DFT results

C$_{4}$H$_{12}$F$_{4}$O$_{2}$S$_{2}$Sn$_{2}$ (P-1), external pressure of 1.5 GPa
functional: r2SCAN+D3(BJ)
frequency of the lowest Γ-point optical mode (negative values denote imaginary frequencies): 58.97 cm^-1

beta-Ga$_{2}$Se$_{3}$, uniaxial strain ε = -1% along [001]
functional: HSEsol
computed band gap: 2.00 eV
experiment: unstrained Ga2Se3 (β, Cc): band gap = 1.98 eV (300 K, electrical)

Mg$_{3}$Y$_{3}$RhAgCu (P-6)
functional: vdW-DF3-opt2
volume: 21.4 Å³ per atom

RbFeF$_{6}$ (R-3m)
functional: DFT-HSE06
computed band gap: 3.63 eV